With LAK on r2SCAN geometries, we obtain for an In atom (neighbours O at 2.10, 2.14, 2.16, 2.21, 2.32 and 2.33 Å; nearest metal In at 3.09 Å; 4.49 Å from the defect) at an O vacancy holding two H (charge +1; as two H on metals; the missing O was bonded to 2 In and 2 Zn; nearest metals In at 2.0 Å, In at 2.2 Å, Zn at 2.2 Å, Zn at 2.3 Å and Ga at 3.4 Å) in low-density amorphous structure of InGaZnO4 at 5.24 grams per cubic centimetre (remark: a learned potential made the glass; the isotropic part lacks core polarization; this form is never the stable one in HSE06) a ¹¹⁵In isotropic hyperfine coupling constant of -38.4 MHz, an A_min(¹¹⁵In) (hyperfine principal value of smallest magnitude) of -30.5 MHz, an intermediate-magnitude principal value of the ¹¹⁵In hyperfine tensor of -41.5 MHz and a strongest principal hyperfine coupling to the indium-115 nucleus of -43.1 MHz.

Calculations on an In atom (neighbours O at 2.08, 2.15, 2.17, 2.19, 2.21 and 2.28 Å; nearest metal Ga at 3.00 Å; 4.9 Å from the defect) at an O vacancy (charge +1; the missing O was bonded to 1 In, 1 Ga and 1 Zn; nearest metals Ga at 1.9 Å, In at 2.1 Å, Zn at 2.1 Å, Zn at 3.4 Å and Ga at 3.5 Å) in amorphous In-Ga-Zn oxide (In:Ga:Zn = 1:2:1) with LAK on r2SCAN geometries (remark: not checked against measurements; a learned potential made the glass; the isotropic part lacks core polarization; this form is never the stable one in HSE06) yield a ¹¹⁵In isotropic hyperfine coupling constant of 96.0 MHz, an A_min(¹¹⁵In) (hyperfine principal value of smallest magnitude) of 90.0 MHz, an intermediate-magnitude principal value of the ¹¹⁵In hyperfine tensor of 91.0 MHz and a strongest principal hyperfine coupling to the indium-115 nucleus of 106 MHz.

Calculations on an In atom (neighbours O at 2.05, 2.13, 2.13, 2.14 and 2.33 Å; nearest metal Zn at 2.89 Å; 2.25 Å from the defect) at an O vacancy (charge +1; the missing O was bonded to 3 In and 1 Zn; nearest metals Zn at 1.9 Å, In at 2.1 Å, In at 2.2 Å, In at 2.8 Å and Zn at 3.0 Å) in amorphous InGaZnO_x (In/Ga/Zn molar ratio 5/1/3) with DFT (r2SCAN) (remark: not checked against measurements; a learned potential made the glass; it may ionize in a larger cell; this method's Ga and In couplings were 30 to 70% too small in two measured radicals; the isotropic part lacks core polarization; this form is never the stable one in HSE06) yield a ¹¹⁵In isotropic hyperfine coupling constant of 149 MHz, an A_min(¹¹⁵In) (hyperfine principal value of smallest magnitude) of 144 MHz, an intermediate-magnitude principal value of the ¹¹⁵In hyperfine tensor of 145 MHz and a strongest principal hyperfine coupling to the indium-115 nucleus of 158 MHz.

Calculations on an In atom (neighbours O at 2.09, 2.15, 2.18, 2.25 and 2.28 Å; nearest metal Zn at 2.80 Å; 2.13 Å from the defect) at an O vacancy (charge +1; the missing O was bonded to 1 In, 1 Ga and 2 Zn; nearest metals Ga at 1.9 Å, Zn at 1.9 Å, In at 2.1 Å, Zn at 2.4 Å and In at 3.3 Å) in amorphous InGaZnO_x (In/Ga/Zn molar ratio 1/1/2) with DFT (r2SCAN) (remark: not checked against measurements; a learned potential made the glass; it may ionize in a larger cell; this method's Ga and In couplings were 30 to 70% too small in two measured radicals; the isotropic part lacks core polarization; this form is never the stable one in HSE06) yield a ¹¹⁵In isotropic hyperfine coupling constant of 202 MHz, an A_min(¹¹⁵In) (hyperfine principal value of smallest magnitude) of 182 MHz, an intermediate-magnitude principal value of the ¹¹⁵In hyperfine tensor of 185 MHz and a strongest principal hyperfine coupling to the indium-115 nucleus of 238 MHz.

Calculations on an In atom (neighbours O at 2.08, 2.09, 2.18, 2.27, 2.27 and 2.27 Å; H at 2.35 Å; nearest metal In at 3.16 Å; 2.35 Å from the defect) at interstitial H (charge 0; as H on metal; nearest metals In at 2.3 Å, Ga at 2.3 Å, In at 2.4 Å, Ga at 2.4 Å and Ga at 2.9 Å) in amorphous In-Ga-Zn oxide (In:Ga:Zn = 2:2:1) with LAK on r2SCAN geometries (remark: a learned potential made the glass; the isotropic part lacks core polarization; this form is never the stable one in HSE06) yield a ¹¹⁵In isotropic hyperfine coupling constant of -119 MHz, an A_min(¹¹⁵In) (hyperfine principal value of smallest magnitude) of -116 MHz, an intermediate-magnitude principal value of the ¹¹⁵In hyperfine tensor of -119 MHz and a strongest principal hyperfine coupling to the indium-115 nucleus of -121 MHz.

Calculations on an In atom (neighbours O at 2.10, 2.17, 2.21, 2.23, 2.28 and 2.31 Å; H at 2.30 Å; nearest metal Zn at 3.03 Å; 2.3 Å from the defect) at interstitial H (charge 0; as H on metal; nearest metals Zn at 1.7 Å, Zn at 1.8 Å, In at 2.3 Å, In at 2.7 Å and Zn at 3.5 Å) in amorphous In-Zn oxide (In:Zn = 1:2) with HSE06 on r2SCAN geometries (remark: a learned potential made the glass; this method's Ga and In couplings were 30 to 70% too small in two measured radicals; the isotropic part lacks core polarization; this form is never the stable one in HSE06) yield a ¹¹⁵In isotropic hyperfine coupling constant of -118 MHz, an A_min(¹¹⁵In) (hyperfine principal value of smallest magnitude) of -114 MHz, an intermediate-magnitude principal value of the ¹¹⁵In hyperfine tensor of -119 MHz and a strongest principal hyperfine coupling to the indium-115 nucleus of -122 MHz.

With DFT (r2SCAN), we obtain for an In atom (neighbours O at 2.03, 2.06, 2.06 and 2.09 Å; nearest metal Ga at 3.25 Å; 2.54 Å from the defect) at interstitial H (charge 0; as H on metal; nearest metals In at 1.9 Å, Ga at 2.3 Å, In at 2.5 Å, Ga at 2.9 Å and In at 3.1 Å) in amorphous In-Ga-O with In:Ga = 1:1 (remark: a learned potential made the glass; the structure isn't a minimum in HSE06; this method's Ga and In couplings were 30 to 70% too small in two measured radicals; the isotropic part lacks core polarization; this form is never the stable one in HSE06) a ¹¹⁵In isotropic hyperfine coupling constant of -96.0 MHz, an A_min(¹¹⁵In) (hyperfine principal value of smallest magnitude) of -92.0 MHz, an intermediate-magnitude principal value of the ¹¹⁵In hyperfine tensor of -95.0 MHz and a strongest principal hyperfine coupling to the indium-115 nucleus of -100 MHz.

With LAK on r2SCAN geometries, we obtain for an In atom (neighbours O at 2.11, 2.12, 2.15, 2.18 and 2.24 Å; nearest metal Ga at 3.00 Å; 2.11 Å from the defect) at an O vacancy (charge +1; the missing O was bonded to 3 In; nearest metals In at 2.0 Å, In at 2.1 Å, In at 2.3 Å, In at 3.3 Å and Ga at 3.6 Å) in amorphous InGaZnO_x (In/Ga/Zn molar ratio 3/1/1) (remark: not checked against measurements; a learned potential made the glass; it may ionize in a larger cell; the isotropic part lacks core polarization; this form is never the stable one in HSE06) a ¹¹⁵In isotropic hyperfine coupling constant of 1078 MHz, an A_min(¹¹⁵In) (hyperfine principal value of smallest magnitude) of 1037 MHz, an intermediate-magnitude principal value of the ¹¹⁵In hyperfine tensor of 1041 MHz and a strongest principal hyperfine coupling to the indium-115 nucleus of 1157 MHz.

With DFT (r2SCAN), we obtain for an In atom (neighbours O at 2.03, 2.03, 2.04 and 2.09 Å; nearest metal Zn at 2.91 Å; 4.6 Å from the defect) at an O vacancy (charge +1; the missing O was bonded to 2 Ga and 1 Zn; nearest metals Ga at 1.9 Å, Ga at 1.9 Å, Zn at 2.8 Å, Ga at 3.2 Å and Ga at 3.3 Å) in amorphous InGaZnO_x (In/Ga/Zn molar ratio 1/3/2) (remark: not checked against measurements; a learned potential made the glass; this method's Ga and In couplings were 30 to 70% too small in two measured radicals; the isotropic part lacks core polarization; this form is never the stable one in HSE06) a ¹¹⁵In isotropic hyperfine coupling constant of 40.0 MHz, an A_min(¹¹⁵In) (hyperfine principal value of smallest magnitude) of 35.5 MHz, an intermediate-magnitude principal value of the ¹¹⁵In hyperfine tensor of 35.7 MHz and a strongest principal hyperfine coupling to the indium-115 nucleus of 48.8 MHz.

Calculations on an In atom (neighbours O at 2.04, 2.07, 2.07 and 2.08 Å; nearest metal Ga at 3.34 Å; 4.24 Å from the defect) at an O vacancy holding one H (charge 0; as H on metal; the missing O was bonded to 3 In; nearest metals In at 2.0 Å, In at 2.3 Å, In at 2.5 Å, In at 3.0 Å and In at 3.5 Å) in amorphous In-Ga-Zn oxide (In:Ga:Zn = 3:2:1) with DFT (r2SCAN) (remark: not checked against measurements; a learned potential made the glass; it may ionize in a larger cell; this method's Ga and In couplings were 30 to 70% too small in two measured radicals; the isotropic part lacks core polarization; this form is never the stable one in HSE06) yield a ¹¹⁵In isotropic hyperfine coupling constant of 84.5 MHz, an A_min(¹¹⁵In) (hyperfine principal value of smallest magnitude) of 84.0 MHz, an intermediate-magnitude principal value of the ¹¹⁵In hyperfine tensor of 84.3 MHz and a strongest principal hyperfine coupling to the indium-115 nucleus of 85.2 MHz.

Calculations on an In atom (neighbours O at 2.07, 2.08, 2.10, 2.15 and 2.19 Å; nearest metal Ga at 2.86 Å; 2.41 Å from the defect) at an O vacancy (charge +1; the missing O was bonded to 1 In and 3 Zn; nearest metals Zn at 1.7 Å, Zn at 1.7 Å, Zn at 1.9 Å, In at 2.4 Å and Ga at 3.6 Å) in amorphous InGaZnO_x (In/Ga/Zn molar ratio 1/1/4) with LAK on r2SCAN geometries (remark: not checked against measurements; a learned potential made the glass; the isotropic part lacks core polarization; this form is never the stable one in HSE06) yield a ¹¹⁵In isotropic hyperfine coupling constant of -63.4 MHz, an A_min(¹¹⁵In) (hyperfine principal value of smallest magnitude) of -58.7 MHz, an intermediate-magnitude principal value of the ¹¹⁵In hyperfine tensor of -65.4 MHz and a strongest principal hyperfine coupling to the indium-115 nucleus of -66.2 MHz.

Calculations on an In atom (neighbours O at 2.08, 2.13, 2.13, 2.18, 2.25 and 2.49 Å; nearest metal Zn at 3.09 Å; 5.25 Å from the defect) at an O vacancy (charge +1; the missing O was bonded to 1 In and 2 Zn; nearest metals Zn at 1.8 Å, In at 2.1 Å, Zn at 2.5 Å, In at 3.5 Å and In at 3.5 Å) in amorphous In-Zn oxide (In:Zn = 2:1) with HSE06 on r2SCAN geometries (remark: not checked against measurements; a learned potential made the glass; this method's Ga and In couplings were 30 to 70% too small in two measured radicals; the isotropic part lacks core polarization; this form is never the stable one in HSE06) yield a ¹¹⁵In isotropic hyperfine coupling constant of 35.1 MHz, an A_min(¹¹⁵In) (hyperfine principal value of smallest magnitude) of 33.7 MHz, an intermediate-magnitude principal value of the ¹¹⁵In hyperfine tensor of 33.8 MHz and a strongest principal hyperfine coupling to the indium-115 nucleus of 37.7 MHz.